| compound | method | remark | result |
|---|---|---|---|
| aluminum diffusing through bulk rhodium | GGA-PBEsol | the same calculation in r2SCAN missed its lab check | Q = E_f + E_m (E_f = 0 if no defect must form) 3.81 eV |
| gold diffusing through bulk copper | GGA-PBEsol | the same calculation in r2SCAN missed its lab check | Q = E_f + E_m (E_f = 0 if no defect must form) 1.93 eV |
| zirconium diffusing through bulk ruthenium | r²SCAN | this method missed its lab check | Q = E_f + E_m (E_f = 0 if no defect must form) 4.75 eV |
| GB diffusion of Ta in bcc Mo (along the Σ5(310)[001] STGB) | GGA-PBEsol | the same calculation in r2SCAN missed its lab check; may depend on the cell's width | activation energy for diffusion along [001] (including any defect formation energy) 3.07 eV; minimum activation energy over directions, referenced to bulk diffusion -1.23 eV; E_a,gb(min) − E_a,bulk + ΔE_seg -1.20 eV |
| oxygen grain-boundary diffusion along the CSL Σ5 (310)[001] symmetric tilt boundary in face-centred cubic silver | r²SCAN | this method missed its lab check | activation energy for diffusion along [001] (including any defect formation energy) 0.32 eV; activation energy for diffusion along [1-30] (including any defect formation energy) 0.65 eV; minimum activation energy over directions, referenced to bulk diffusion -0.16 eV; E_a,gb(min) − E_a,bulk + ΔE_seg -0.86 eV |
| O diffusion along the Σ5 (001) twist grain boundary in fcc Ir | r²SCAN | this method missed its lab check | activation energy for diffusion along [310] (including any defect formation energy) 1.70 eV; activation energy for diffusion along [-130] (including any defect formation energy) 1.70 eV; minimum activation energy over directions, referenced to bulk diffusion -1.17 eV; E_a,gb(min) − E_a,bulk + ΔE_seg -2.56 eV |